compound	case	theory	remark	result
H-covered Si(001)-2×1, strained by −3.0% in its plane	reaction H* + H* → H2(g) (recombinative desorption) at neighbouring atoms of two dimers in one row (Si-H and Si-H), 2.22 nm² cell	transition-state theory on r²SCAN+rVV10	this method missed its lab check on barriers	decadic logarithm of the kinetic constant for passing over the barrier, k in s⁻¹, at 400 °C -3.0; decadic logarithm of the kinetic constant for passing over the barrier, k in s⁻¹, at 600 °C 1.0; decadic logarithm of the kinetic constant for passing over the barrier, k in s⁻¹, at 800 °C 3.6; decadic logarithm of the kinetic constant for passing over the barrier, k in s⁻¹, at 1000 °C 5.3
SiO<sub>2</sub>(101) surface (α-cristobalite) bearing 4.9 OH/nm² as single silanols	reaction O-SiH3* + O3 → O-SiH2(OOOH)* (oxidant's insertion; following O-H* + SiH3(NiPr2) → O-SiH3* + HNiPr2; the grafted Si is bonded to one O of the surface), 1.63 nm² supercell	transition-state theory on rev-vdW-DF2//r²SCAN+rVV10	not checked against measurements; one determinant describes ozone poorly	log10 of the rate constant in s⁻¹ from the adsorbed state at 300 °C 9.9; log10 of the rate constant in s⁻¹ from the adsorbed state at 400 °C 10.2
Si(111)-2×2 adatom surface, otherwise clean	reaction H* + H* → H2(g) (recombinative desorption) at an adatom and the nearest rest atom (Ge-H and Ge-H), 1.54 nm² supercell	transition-state theory on r²SCAN+rVV10	this method missed its lab check on barriers; its electronic state is in doubt	decadic logarithm of the kinetic constant for passing over the barrier, k in s⁻¹, at 400 °C 0.6; decadic logarithm of the kinetic constant for passing over the barrier, k in s⁻¹, at 600 °C 3.6; decadic logarithm of the kinetic constant for passing over the barrier, k in s⁻¹, at 800 °C 5.5; decadic logarithm of the kinetic constant for passing over the barrier, k in s⁻¹, at 1000 °C 6.8